DFT results

| Compound | Functional | Remark | Result |
|---|---|---|---|
| film of Ir(111) on BaWO<sub>4</sub>(001) | r2SCAN+rVV10 with HSE06 band edges | - | electron barrier 2.42 eV |
| film of Rh(001) on LaPO<sub>4</sub>(010) | r2SCAN+rVV10 with HSE06 band edges | - | electron barrier 4.06 eV |
| tetragonal TiAl<sub>3</sub>(112)/SiO<sub>2</sub>(100) [I-42d] interface, lattice match 2 | r2SCAN+rVV10 with HSE06 band edges | this method failed a lab check: a barrier's change between two metals on one substrate | electron barrier 2.77 eV; hole barrier 5.06 eV |
| tetragonal FePt(001)/orthorhombic Bi<sub>2</sub>TeO<sub>6</sub>(010) interface | r2SCAN+rVV10 with HSE06 band edges | this method failed a lab check: a barrier's change between two metals on one substrate | electron barrier 0.415 eV; hole barrier 2.55 eV |